{"formula": "MgTa2O6", "sg": "Pbcn", "case": "interstitial H", "xc": "DD-RSH-CAM", "(0/+) donor level above the valence band [eV]": 5.67, "(0/+) donor level below the conduction band [eV]": 1.47, "(−/0) acceptor level above the valence band [eV]": 5.93, "(−/0) acceptor level below the conduction band [eV]": 1.21}
{"formula": "MoSe16W7", "sg": "P-6m2, #187", "case": "W-site Nb, 3k site at (0.83, 0.17, 0.5)", "xc": "r²SCAN+rVV10 with HSE06 band edges", "(−/0) acceptor level above the valence band [eV]": 0.09, "(−/0) acceptor level below the conduction band [eV]": 1.39}
{"formula": "chalcopyrite AgInS2", "sg": "I-42d", "case": "S vacancy", "xc": "r²SCAN with HSE06 band edges", "remark": "further charges may be stable", "(0/2+) transition level above the valence band [eV]": 0.45, "(0/2+) transition level below the conduction band [eV]": 1.01}
{"formula": "B2K2O6Zr", "sg": "R-3m, #166", "case": "K antisite on the Zr site", "xc": "HSE06", "(3−/2−) triple acceptor level above the valence band [eV]": 1.53, "(3−/2−) triple acceptor level below the conduction band [eV]": 3.77}
{"formula": "3R-MoSe2", "case": "Se-site vacancy, 3a site at (0, 0, 0.42)", "xc": "DD-RSH-CAM", "(−/0) acceptor level above the valence band [eV]": 0.73, "(−/0) acceptor level below the conduction band [eV]": 0.65, "(2−/−) double acceptor level above the valence band [eV]": 1.17, "(2−/−) double acceptor level below the conduction band [eV]": 0.20}
{"formula": "CdCsHoTe3", "sg": "Cmcm, #63", "case": "Cd-site vacancy", "xc": "HSE06", "remark": "4f levels left out", "(2−/0) transition level above the valence band [eV]": 0.69, "(2−/0) transition level below the conduction band [eV]": 1.50}
{"formula": "N2OSrW", "sg": "P1, #1", "case": "Sr-site La, 1a site at (0.74, 0.77, 0.75)", "xc": "HSE06", "(0/+) donor level above the valence band [eV]": 1.41, "(0/+) donor level below the conduction band [eV]": 0.00}
{"formula": "Al2As2Ga2O9", "sg": "Pbam, #55", "case": "As-site vacancy", "xc": "r²SCAN with HSE06 band edges", "remark": "further charges may be stable", "(3−/2−) triple acceptor level above the valence band [eV]": 2.40, "(3−/2−) triple acceptor level below the conduction band [eV]": 2.60}
{"formula": "BiInS3", "sg": "Pnma, #62", "case": "native S interstitial", "xc": "r²SCAN+rVV10 with HSE06 band edges", "remark": "further charges may be stable", "(2+/4+) transition level above the valence band [eV]": 0.53, "(2+/4+) transition level below the conduction band [eV]": 1.64, "(0/2+) transition level above the valence band [eV]": 0.93, "(0/2+) transition level below the conduction band [eV]": 1.24}
{"formula": "HfZrO4", "sg": "Pc", "case": "La on Zr's site next to N on O's site, an ordered alloy", "xc": "r2SCAN", "(+/2+) double donor level above the valence band [eV]": 0.82, "(0/+) donor level above the valence band [eV]": 1.14, "(2−/0) transition level above the valence band [eV]": 1.52}
{"formula": "wurtzite GaN", "sg": "P6_3mc, #186", "case": "pair made of Ga-site In and Ga-site Mn", "xc": "r2SCAN", "(+/2+) double donor level above the valence band [eV]": 0.38, "(0/+) donor level above the valence band [eV]": 0.80, "(−/0) acceptor level above the valence band [eV]": 1.56}
{"formula": "Mg2N3Nb", "sg": "C2/c, #15", "case": "Nb antisite on the Mg site", "xc": "r²SCAN with HSE06 band edges", "remark": "further charges may be stable", "(2+/3+) triple donor level above the valence band [eV]": 1.47, "(2+/3+) triple donor level below the conduction band [eV]": 0.83}
{"formula": "AgInMg2Se4", "sg": "Cm, #8", "case": "Mg-site Li, 2a site at (0.23, 0, 0.58)", "xc": "r²SCAN+rVV10 with HSE06 band edges", "(−/0) acceptor level above the valence band [eV]": 0.14, "(−/0) acceptor level below the conduction band [eV]": 1.02}
{"formula": "AlGaS4Sr", "sg": "P4/nbm, #125", "case": "S-site F", "xc": "r²SCAN with HSE06 band edges", "(0/+) donor level above the valence band [eV]": 2.80, "(0/+) donor level below the conduction band [eV]": 0.94, "(−/0) acceptor level above the valence band [eV]": 2.89, "(−/0) acceptor level below the conduction band [eV]": 0.86}
{"formula": "B6CaHfO18Sr6", "sg": "R-3, #148", "case": "O-site F, 18f site at (0.01, 0.26, 0.19)", "xc": "r²SCAN with HSE06 band edges", "remark": "further charges may be stable", "(−/+) transition level above the valence band [eV]": 4.92, "(−/+) transition level below the conduction band [eV]": 1.55}
{"formula": "S4Sc2Sr", "sg": "Pnma, #62", "case": "Sr-site vacancy", "xc": "r²SCAN with HSE06 band edges", "(0/2+) transition level above the valence band [eV]": 0.18, "(0/2+) transition level below the conduction band [eV]": 2.15, "(2−/0) transition level above the valence band [eV]": 0.51, "(2−/0) transition level below the conduction band [eV]": 1.82}